DFT results

Within r²SCAN+rVV10, the reaction La-O + NH3 → La-NH2 + H-O of one molecule with one La-O bond in amorphous LaAlO3 (at one 2.45 Å bond picked as typical, with the attacked La bonded to 6 O, and the leaving O to 1 Al and 3 La at angles of 99°, 112° and 121° to the bond, in the product) (remark: a learned potential made the glass; other bonds change too; the attacked bond doesn't fully break) is found to have a Bader charge of the attacked La of 2.16 e, a Bader charge of the leaving O of -1.45 e, a Bader charge of the molecule's N of -1.48 e and a Bader charge of the transferred H of 0.61 e.
The reaction La-O + H2O → La-OH + H-O of one molecule with one La-O bond in amorphous-phase La2Si2O7 (at one 2.75 Å bond picked for a low transition state, with the attacked La bonded to 8 O, and the leaving O to 1 Si and 2 La at angles of 92° and 98° to the bond, at the transition state) was studied in r²SCAN+rVV10 (remark: a learned potential made the glass; other bonds change too; the attacked bond doesn't fully break; the product is barely a minimum), where its Bader charge of the attacked La equals 2.22 e, its Bader charge of the leaving O equals -1.52 e, its Bader charge of the molecule's O equals -1.32 e and its Bader charge of the transferred H equals 0.62 e.